Calculated properties

Task: estimate the r2SCAN+rVV10 + harmonic transition-state theory on rescaled r2SCAN geometries and vibrations result for migration of the sulfur interstitial in Ir (iridium) [Fm-3m] (remark: not checked against measurements; the small cell strains the interstitial, raising its energy; the small cell strains the saddle, raising its energy; most of the impurity would be trapped at vacancies, so a measured diffusivity would be lower).
Answer: common logarithm of the diffusion constant in m² s⁻¹ at 100 °C -31.9, common logarithm of the diffusion constant in m² s⁻¹ at 400 °C -20.5, common logarithm of the diffusion constant in m² s⁻¹ at 800 °C -15.1, Arrhenius activation energy E_a of diffusion at 400 °C 1.91 eV and log10 of the diffusion pre-exponential factor D_0 (m²/s) at 400 °C -6.2

Task: estimate the HSE06 on r2SCAN geometries result for an O atom (bonded to 2 In, 1 Ga and 1 Zn at 1.93 to 2.20 Å) in amorphous In-Ga-Zn oxide (In:Ga:Zn = 5:1:6) (defect-free, quenched sample 1) (remark: such values missed their lab check; a learned potential made the glass).
Answer: ¹⁷O quadrupole coupling constant (C_Q) 1.94 MHz